{"formula": "orthorhombic ordered YAs0.75Sb0.25", "sg": "Cmmm, #65", "xc": "HSE06", "bulk elastic modulus [GPa]": 76}
{"formula": "CoSnSi", "sg": "F-43m", "xc": "PBEsol", "bulk elastic modulus [GPa]": 133}
{"formula": "tetragonal VNbMo6", "sg": "P4/mmm, #123", "xc": "PBEsol", "bulk elastic modulus [GPa]": 260}
{"formula": "orthorhombic InGaNAs", "sg": "Pmc2_1, #26", "xc": "PET-OMat-S (machine-learned potential)", "bulk elastic modulus [GPa]": 82}
{"formula": "tetragonal Co6CuRuAl4", "sg": "I4mm, #107", "xc": "PET-OMat-S (machine-learned potential)", "bulk elastic modulus [GPa]": 163}
{"formula": "hexagonal NiInBi", "sg": "P6_3mc, #186", "xc": "PBEsol", "bulk elastic modulus [GPa]": 72}
{"formula": "IrPdNi2Ge2", "sg": "P4mm", "xc": "MACE-MPA-0 (machine-learned potential)", "bulk elastic modulus [GPa]": 183}
{"formula": "hexagonal Ni2GeSb", "sg": "P-6m2, #187", "xc": "PBEsol", "bulk elastic modulus [GPa]": 143}
{"formula": "tetragonal BaRuIrAs2", "sg": "I-4m2, #119", "xc": "PBEsol", "bulk elastic modulus [GPa]": 91}
{"formula": "orthorhombic IrPdSi2", "sg": "Pmn2_1, #31", "xc": "PBEsol", "bulk elastic modulus [GPa]": 207}
{"formula": "monoclinic Sr2ScWS3O3", "sg": "Cm, #8", "xc": "PBEsol", "bulk elastic modulus [GPa]": 98}
{"formula": "Ba2Au3Ga", "sg": "Pmm2", "xc": "r2SCAN", "bulk elastic modulus [GPa]": 49}